Computed values

V3Ca5O12F [#2] was studied in DFT-r2SCAN, where its O rms displacement from equilibrium along a, ⟨u_a²⟩^(1/2), at 298 K equals 0.109 Å, its RMS atomic displacement (O, b axis, 298 K) equals 0.118 Å, its root-mean-square displacement of oxygen along the c axis at 298 K equals 0.112 Å, its F rms displacement from equilibrium along a, ⟨u_a²⟩^(1/2), at 298 K equals 0.161 Å, its RMS atomic displacement (F, b axis, 298 K) equals 0.109 Å and its root-mean-square displacement of fluorine along the c axis at 298 K equals 0.105 Å.
TiZrCa2Ge2O10 [#2] was studied in DFT-r2SCAN, where its Ca rms displacement from equilibrium along a, ⟨u_a²⟩^(1/2), at 298 K equals 0.087 Å, its RMS atomic displacement (Ca, b axis, 298 K) equals 0.081 Å, its root-mean-square displacement of calcium along the c axis at 298 K equals 0.135 Å, its Zr rms displacement from equilibrium along a, ⟨u_a²⟩^(1/2), at 298 K equals 0.074 Å, its RMS atomic displacement (Zr, b axis, 298 K) equals 0.066 Å and its root-mean-square displacement of zirconium along the c axis at 298 K equals 0.066 Å.
orthorhombic ZnGeN2 [#33] was studied in DFT-r2SCAN, where its Zn rms displacement from equilibrium along a, ⟨u_a²⟩^(1/2), at 298 K equals 0.071 Å, its RMS atomic displacement (Zn, b axis, 298 K) equals 0.068 Å, its root-mean-square displacement of zinc along the c axis at 298 K equals 0.070 Å, its Ge rms displacement from equilibrium along a, ⟨u_a²⟩^(1/2), at 298 K equals 0.054 Å, its RMS atomic displacement (Ge, b axis, 298 K) equals 0.054 Å and its root-mean-square displacement of germanium along the c axis at 298 K equals 0.054 Å.
Within DFT-r2SCAN, Ti2NiS4 [#12] is found to have a S rms displacement from equilibrium along a, ⟨u_a²⟩^(1/2), at 298 K of 0.075 Å, an RMS atomic displacement (S, b axis, 298 K) of 0.074 Å and a root-mean-square displacement of sulfur along the c axis at 298 K of 0.073 Å.
Within DFT-r2SCAN, La3Ca2Sb3O14 [#166] is found to have a root-mean-square displacement of oxygen along the c axis at 298 K of 0.082 Å and a √⟨u_⊥c²⟩ of O at 298 K of 0.078 Å.
alumotantite (TaAlO4) was studied in DFT-r2SCAN, where its O rms displacement from equilibrium along a, ⟨u_a²⟩^(1/2), at 298 K equals 0.064 Å, its RMS atomic displacement (O, b axis, 298 K) equals 0.062 Å and its root-mean-square displacement of oxygen along the c axis at 298 K equals 0.062 Å.
AlGaCu2S4 [#121] was studied in DFT-r2SCAN, where its root-mean-square displacement of copper along the c axis at 298 K equals 0.116 Å, its √⟨u_⊥c²⟩ of Cu at 298 K equals 0.118 Å, its root-mean-square displacement of gallium along the c axis at 298 K equals 0.090 Å, its √⟨u_⊥c²⟩ of Ga at 298 K equals 0.088 Å, its root-mean-square displacement of aluminum along the c axis at 298 K equals 0.090 Å and its √⟨u_⊥c²⟩ of Al at 298 K equals 0.086 Å.
Within r²SCAN+U+rVV10, Co3TeO8 [#166] is found to have a root-mean-square displacement of cobalt along the c axis at 298 K of 0.087 Å, a √⟨u_⊥c²⟩ of Co at 298 K of 0.058 Å, a root-mean-square displacement of tellurium along the c axis at 298 K of 0.093 Å, a √⟨u_⊥c²⟩ of Te at 298 K of 0.056 Å, a root-mean-square displacement of oxygen along the c axis at 298 K of 0.092 Å and a √⟨u_⊥c²⟩ of O at 298 K of 0.073 Å.